Relaxed structures from a DFT study of In on Hf's site near the interface of amorphous HfO2 on amorphous InGaZn4O7

They can include metastable forms and reference structures, such as a clean host or a free molecule. Learned potentials proposed many of the starting structures, and made any amorphous part.

A periodic cell (Ga22Hf79In23O314Zn88, net moment 1 μB), relaxed in HSE06:
526
Lattice="11 11 0 -11 11 0 0 0 26.5684" pbc="T T T"
O -6.6 8.631 0.1
O 4.473 8.688 0.199
O -0.064 7.133 0.562
O 2.955 17.494 0.625
O -0.036 18.144 0.556
O 2.893 6.495 0.741
In 1.422 2.519 0.848
O 6.585 8.883 0.879
O -4.209 8.983 0.881
O -1.274 9.515 0.882
In 1.466 13.54 0.853
O -1.38 20.499 0.908
Zn 0.182 10.794 1.044
Zn 0.084 21.797 1.021
Zn -3.663 7.114 1.094
Zn -3.684 18.051 1.1
O -4.839 5.564 1.309
O -4.866 16.52 1.335
Zn -8.16 8.397 1.354
O -9.169 9.989 1.396
Zn -5.101 12.787 1.406
O 1.25 4.469 1.475
Zn 2.773 8.314 1.471
O 1.893 9.972 1.492
O -5.859 10.982 1.488
O 5.216 11.018 1.489
Zn 5.869 12.857 1.454
O 1.299 15.504 1.463
In -3.006 10.521 1.553
In 7.872 10.492 1.577
Zn 4.398 17.023 1.936
O -0.181 1.573 2.022
Zn 4.384 6.007 1.98
O -0.127 12.595 2.018
Zn -7.708 11.076 2.127
Zn 3.352 11.096 2.11
Zn -0.844 7.927 2.188
Zn -0.849 18.921 2.186
O -3.178 12.434 2.282
O 7.764 12.433 2.299
Zn -5.461 9.186 2.442
O -8.415 12.866 2.471
O 2.634 12.882 2.471
Zn 5.432 9.185 2.567
O -5.614 14.189 2.607
O 5.365 14.294 2.61
O -2.13 4.115 2.704
Zn -4.099 4.41 2.713
O -2.123 15.119 2.69
Zn -4.111 15.343 2.713
Ga -1.739 2.349 2.77
O -2.582 7.239 2.785
O -6.765 7.847 2.801
Ga -1.697 13.363 2.762
O -2.595 18.241 2.771
O 4.196 7.787 2.898
Zn 1.468 5.172 3.209
Zn 1.462 16.197 3.216
O 7.032 9.935 3.544
O 3.445 5.399 3.645
O -3.961 9.962 3.557
O 3.438 16.478 3.623
Zn 0.952 1.851 3.715
O 0.107 6.504 3.675
Zn 0.99 12.849 3.716
In -7.289 14.192 3.736
O 0.091 17.505 3.672
In 3.713 14.245 3.753
O -0.746 9.171 3.923
O -0.739 20.161 3.926
O 4.018 10.543 3.969
O -7.043 10.58 3.984
In -1.962 5.702 4.132
In -1.984 16.697 4.125
O 1.703 3.523 4.441
Zn -2.813 8.658 4.401
Zn 8.212 8.656 4.409
Zn -5.244 11.22 4.387
Zn 5.792 11.257 4.39
O 1.715 14.547 4.432
O -1.068 1.872 4.505
O -1.04 12.875 4.497
Ga 3.69 18.149 4.493
O -3.922 4.892 4.639
Ga 3.608 7.036 4.617
O 2.179 8.35 4.609
O -3.931 15.869 4.628
O 2.195 19.346 4.618
Zn -0.876 10.941 4.718
Zn 10.135 10.935 4.729
Ga 0.391 7.951 4.785
Ga 0.402 18.939 4.788
O 5 13.083 5.039
Ga 2.753 10.034 5.148
O -9.737 11.31 5.104
O 1.301 11.315 5.087
O -6.015 13.068 5.052
Ga -8.27 10.048 5.177
Zn -4.667 14.361 5.5
Zn 6.346 14.38 5.505
O -2.73 7.199 5.671
O -5.95 7.418 5.678
O 5.035 7.39 5.717
O -2.745 18.186 5.663
Zn 1.032 4.68 5.915
O -0.97 4.961 5.868
Zn 0.998 15.662 5.936
O -0.998 15.945 5.862
Zn -1.447 3.063 6.099
Zn -4.489 6.159 6.096
O -2.094 10.44 6.128
O 8.888 10.424 6.115
Zn -1.456 14.047 6.098
Zn -4.495 17.141 6.085
O 2.363 6.082 6.292
O -4.985 10.858 6.374
O 6.015 10.862 6.367
O 2.261 17.029 6.421
O 0.067 7.928 6.585
O 0.037 18.931 6.578
Ga 1.176 1.352 6.659
Ga 1.19 12.338 6.652
O -3.248 13.425 6.744
O 7.756 13.431 6.742
Zn -5.652 9 6.772
Zn 5.355 8.991 6.764
Zn -6.343 12.291 6.782
Zn 4.671 12.31 6.777
O 0.442 2.99 6.932
O 3.319 9.548 6.87
O -7.659 9.584 6.878
Ga 7.681 11.521 6.95
O 0.436 13.967 6.933
O -5.648 15.517 6.903
O 5.344 15.527 6.905
Ga -3.323 11.517 6.952
In -1.551 6.57 7.328
In -1.56 17.561 7.321
Zn -0.827 9.565 7.367
O -8.164 12.164 7.429
O 2.853 12.152 7.42
Zn -0.836 20.567 7.369
Zn 3.699 5.297 7.504
Zn 3.678 16.28 7.509
Zn 1.963 7.631 7.575
Zn 1.89 18.554 7.644
O 0.118 0.283 7.723
O 0.15 11.265 7.725
O -3.379 5.538 7.996
O -3.376 16.532 8
O -4.666 8.346 8.369
O 6.337 8.352 8.369
In -4.424 14.663 8.43
In 6.572 14.673 8.436
Ga -8.337 10.452 8.471
Ga 2.667 10.46 8.468
O -5.756 13.023 8.506
O 5.246 13.028 8.506
Zn 0.636 3.89 8.726
O -0.327 5.578 8.735
Zn 0.643 14.891 8.726
O -0.323 16.58 8.732
O -1.611 8.392 8.755
O 1.486 9.072 8.849
O -3.303 11.262 8.759
O 7.697 11.264 8.755
O -1.616 19.391 8.757
O 1.465 20.068 8.835
O 2.603 4.15 8.91
O 3.493 6.892 8.865
O 2.604 15.133 8.941
O 3.495 17.887 8.896
Zn 3.323 13.347 9.224
Zn -7.684 13.354 9.21
Ga 0.251 0.916 9.454
Zn -6.372 8.353 9.487
Zn 4.63 8.355 9.48
Ga 0.257 11.919 9.451
In -4.263 6.466 9.625
O -6.809 10.25 9.607
O 4.196 10.253 9.599
Zn -5.261 11.539 9.626
Zn 5.742 11.541 9.625
In -4.262 17.463 9.623
O -0.304 2.586 9.82
In -3.298 9.346 9.809
In 7.7 9.345 9.808
O -8.954 11.753 9.842
O 2.055 11.765 9.842
O -0.305 13.586 9.817
O -5.648 15.901 10.036
O 5.363 15.896 10.046
In -0.058 8.94 10.287
In -0.067 19.941 10.293
O -0.871 10.869 10.39
O 10.119 10.87 10.393
Zn -2.745 12.358 10.44
Zn 8.26 12.357 10.436
O -3.633 14.127 10.405
O 7.372 14.125 10.405
In 3.306 5.51 10.46
Ga -0.726 5.928 10.467
In 3.317 16.5 10.477
Ga -0.728 16.925 10.466
O -2.571 6.122 10.884
O -4.935 7.993 10.872
O 6.061 7.989 10.868
O -2.573 17.119 10.886
O -6.927 13.09 11.039
O 0.516 7.131 11.074
O -4.094 10.985 11.097
O 6.909 10.985 11.096
O 4.086 13.083 11.051
O 0.515 18.13 11.069
Zn 5.578 14.346 11.376
Zn -5.432 14.351 11.363
O -2.066 8.869 11.489
In -7.669 10.98 11.538
In 3.333 10.98 11.539
O -2.071 19.866 11.491
Zn -2.575 4.272 11.637
Zn -2.577 15.269 11.641
O -0.576 4.56 11.713
O -0.577 15.558 11.712
Zn -0.235 2.631 11.777
Zn -0.232 13.629 11.775
O -9.402 9.805 11.934
O 1.599 9.811 11.938
O 2.303 4.605 12.08
O 3.708 6.922 12.063
O 2.304 15.603 12.094
O 3.713 17.916 12.08
Zn 2.052 7.962 12.176
Zn -1.572 10.618 12.244
Zn 9.415 10.618 12.245
Zn 2.054 18.954 12.168
O -1.917 12.6 12.296
O 9.081 12.601 12.295
Zn -8.248 13.674 12.401
Zn 2.754 13.67 12.407
Zn -2.694 7.392 12.553
Ga -5.834 7.953 12.588
Ga 5.163 7.951 12.584
O -6.284 9.742 12.59
O 4.715 9.74 12.586
Zn -2.702 18.389 12.556
Zn -4.625 10.786 12.948
Zn 6.37 10.788 12.947
O 1.026 1.835 12.97
O 1.024 12.838 12.975
Zn 0.546 5.46 13.081
Zn 0.553 16.451 13.079
O -5.854 15.014 13.167
O 5.147 15.018 13.175
O -4.451 7.035 13.429
O 6.539 7.03 13.43
O -7.271 11.944 13.454
O 3.724 11.94 13.462
O -2.82 4.104 13.56
Zn 3.482 5.109 13.621
O -2.82 15.101 13.565
Zn 3.482 16.107 13.639
Zn -9.955 10.861 13.693
Zn 1.05 10.864 13.699
O 1.393 7.125 13.785
O -4.453 12.62 13.786
O 6.54 12.623 13.784
O 1.393 18.122 13.779
O -1.441 6.661 13.885
O -0.795 9.976 13.885
Ga -2.725 13.273 13.869
Ga 8.269 13.276 13.864
O -1.448 17.661 13.887
O -0.799 20.973 13.879
Zn -4.507 5.092 13.981
Zn -4.512 16.085 13.987
Zn -0.253 8.126 14.348
O -3.823 9.598 14.291
O 7.169 9.596 14.287
Zn -0.253 19.122 14.338
O 2.956 3.2 14.405
O 2.955 14.199 14.408
O -0.073 4.267 14.638
Zn -6.924 10.267 14.611
Zn 4.071 10.264 14.614
O -0.071 15.268 14.638
O -6.479 8.208 14.725
O 4.514 8.208 14.723
Hf -6.188 13.238 14.677
Hf 4.807 13.239 14.685
O -8.813 9.727 14.893
O 2.183 9.722 14.899
Hf 1.133 2.689 14.978
Hf 1.133 13.691 14.987
O -1.689 12.534 15.192
O 9.303 12.531 15.184
Hf -1.718 5.265 15.357
O 3.11 5.756 15.43
Hf 2.578 7.713 15.433
Hf -2.25 10.331 15.386
Hf 8.742 10.328 15.379
Hf -1.721 16.26 15.353
Hf 2.58 18.717 15.422
Hf 6.503 7.849 15.537
Hf -4.482 7.854 15.531
O 3.102 16.76 15.45
O -3.727 5.901 15.616
O -10.024 11.857 15.592
O 0.983 11.857 15.598
O -3.732 16.899 15.619
O -6.226 11.697 16.02
O 4.77 11.696 16.022
O -5.886 14.773 16.032
O 5.101 14.774 16.043
O -2.518 8.349 16.114
O -2.53 19.351 16.116
O -2.804 3.768 16.234
O 0.648 7.943 16.168
O -2.804 14.766 16.242
O 0.65 18.947 16.159
O -3.462 11.471 16.548
O -0.743 9.998 16.632
O 7.537 11.465 16.551
O -0.746 20.996 16.618
O 1.822 3.308 16.8
O 1.827 14.314 16.808
Hf -9.69 10.277 16.863
Hf 1.314 10.28 16.873
O -5.607 6.578 17.015
O 5.387 6.58 17.019
O -5.12 9.112 17.01
O 5.866 9.108 17.012
Hf 3.386 4.616 17.104
O -1.176 6.031 17.137
Hf 3.384 15.628 17.129
O -1.176 17.031 17.13
O -8.093 8.77 17.188
O 2.902 8.778 17.193
Hf -2.271 13.073 17.238
Hf 8.732 13.072 17.223
Hf -4.402 4.72 17.375
Hf -4.402 15.722 17.38
Hf -0.893 8.04 17.481
Hf -0.901 19.039 17.463
Hf -5.147 11.08 17.67
Hf 5.847 11.071 17.669
O -0.755 3.508 18.057
O -9.06 11.698 18.077
O 1.945 11.704 18.08
O -0.747 14.512 18.059
Hf -6.517 7.934 18.183
Hf 4.464 7.927 18.199
O -0.849 1.031 18.29
O 2.963 6.214 18.271
O -0.842 12.038 18.3
O -3.754 13.875 18.34
O 7.244 13.863 18.327
O 2.984 17.227 18.318
Hf 0.906 2.304 18.509
Hf 0.91 13.305 18.516
O -6.118 15.263 18.489
O 4.888 15.264 18.499
O 0.335 20.392 18.639
O -3.319 5.813 18.744
O 0.331 9.402 18.662
O -3.308 16.82 18.75
O -2.252 8.676 18.915
O -2.239 19.664 18.919
O -6.265 9.885 18.966
O 4.733 9.883 18.972
O -3.491 11.304 19.006
O 7.493 11.286 19.009
O 2.322 3.794 19.196
Hf -1.45 5.094 19.186
O -5.909 12.488 19.208
O 5.093 12.488 19.214
O 2.327 14.8 19.203
Hf -1.434 16.095 19.189
O 0.307 6.873 19.335
O 0.306 17.856 19.331
Hf -1.628 10.608 19.576
Hf 9.358 10.608 19.569
O -5.359 7.434 19.83
O 5.654 7.421 19.814
Hf 1.863 5.68 20.049
Hf -6.814 14.23 20.085
Hf 4.188 14.225 20.089
Hf 1.855 16.677 20.075
Hf -3.33 7.691 20.292
Hf -3.789 12.988 20.327
Hf 7.205 12.986 20.309
Hf -3.33 18.661 20.275
O -2.356 3.637 20.376
Hf 1.084 8.76 20.381
O -2.339 14.628 20.378
Hf 1.066 19.763 20.365
O 0.633 1.999 20.513
O 2.799 7.577 20.524
O 0.64 12.993 20.522
O -8.601 10.295 20.588
O 2.408 10.305 20.582
Hf -6.645 10.971 20.556
Hf 4.365 10.968 20.565
O 2.756 18.568 20.62
O -0.053 4.67 20.713
O -0.045 15.667 20.725
O 8.984 12.13 20.834
O -2 6.409 20.919
O -2.01 12.119 20.853
O -2.003 17.386 20.927
O -0.124 21.337 21.046
O -0.108 10.339 21.062
O -5.108 14.408 21.112
O 5.897 14.409 21.111
O 3.571 5.003 21.151
O -7.672 12.661 21.176
O 3.338 12.663 21.184
O 3.566 15.987 21.185
O -2.629 9.511 21.286
O 8.358 9.511 21.283
O -4.837 11.51 21.421
O 6.17 11.521 21.429
Hf -0.985 2.74 21.562
Hf 4.699 7.386 21.649
Hf -0.979 13.731 21.568
Hf -6.301 7.394 21.663
Hf -9.423 11.714 21.835
Hf 1.591 11.709 21.845
O -6.284 9.446 21.894
O 4.745 9.438 21.89
O -0.028 7.999 22.094
O 6.731 7.963 22.142
O -0.04 18.979 22.06
O -4.282 7.991 22.151
O 1.398 5.974 22.278
O 1.402 16.943 22.309
Hf -0.75 5.898 22.437
Hf -0.774 16.89 22.459
O -5.253 5.893 22.633
O 5.744 5.88 22.612
Hf -4.398 10.043 22.715
Hf 6.663 10.011 22.658
O -3.155 13.534 22.659
O 7.866 13.543 22.664
Hf -1.103 9.86 22.849
O -0.15 1.185 22.931
Hf -1.073 20.858 22.865
O 1.778 3.307 22.991
O -9.448 9.742 23.03
O 1.667 9.719 23.024
O -0.144 12.152 22.951
O 1.741 14.267 22.977
Hf -4.46 15.08 22.974
Hf 6.55 15.08 22.961
Hf 2.991 4.752 23.126
Hf 2.953 15.697 23.131
O -0.681 3.957 23.182
O -0.698 14.942 23.191
O 3.527 7.199 23.273
O 3.564 18.288 23.346
O -2.721 5.494 23.421
O -2.714 16.505 23.444
Hf 1.547 7.702 23.518
O 8.311 10.897 23.53
Hf 1.538 18.711 23.459
O -2.707 10.884 23.557
O -6.372 14.51 23.638
O 4.624 14.513 23.634
O -2.168 8.285 23.797
O -8.655 12.002 23.783
O 2.377 12.009 23.787
O -2.134 19.275 23.783
Hf -3.88 7.081 24.085
Hf -3.886 18.088 24.099
O -5.263 11.592 24.22
O 5.74 11.672 24.253
Hf 0.566 2.506 24.472
O -0.045 6.728 24.502
O -4.948 8.89 24.486
O 6.141 8.965 24.472
Hf 0.544 13.473 24.492
O -0.028 17.734 24.486
Hf -3.239 12.513 24.636
Hf 7.789 12.522 24.611
O -0.18 9.645 24.739
O 2.401 5.669 24.846
Hf -6.957 12.91 24.844
O 2.458 16.699 24.846
O -0.239 20.709 24.792
Zn -1.849 4.159 24.878
Hf 4.056 12.93 24.851
Zn -1.857 15.139 24.886
Hf 1.861 10.438 24.993
Hf -9.173 10.453 25.025
O -3.804 14.57 24.958
O 7.184 14.583 24.952
O -1.444 2.128 25.085
O -1.45 13.098 25.098
O -5.398 6.128 25.24
O 5.694 6.089 25.239
O 2.243 8.452 25.315
O 2.154 19.428 25.266
Hf -7.08 7.177 25.443
In 3.938 7.087 25.466
O 2.402 2.893 25.621
Hf -1.157 8.101 25.649
O 2.392 13.928 25.604
Hf -1.148 19.111 25.649
O -0.008 4.114 25.738
O -7.332 11.041 25.734
O -0.013 15.119 25.736
O 3.686 11.047 25.752
O -2.809 6.988 25.903
O -2.807 18.037 25.925
Hf -5.438 10.204 26.031
Hf 5.595 10.283 25.965
O 0.795 0.905 26.051
O 0.836 11.889 26.053
Zn -5.094 15.396 26.25
Zn 5.921 15.419 26.244
O 7.34 11.345 26.278
O -3.717 11.401 26.304
Hf 1.084 5.659 26.414
O -5.881 13.6 26.359
O 5.102 13.633 26.388
Hf 1.09 16.662 26.386
